DFT results

Li2PbGeS3Se in Cm, -2% biaxial strain in the (010) plane by r2SCAN → maximum first-shell Li–neighbour separation r_max 2.577 Å, ε⊥ (normal to the (010) plane) 1.544 %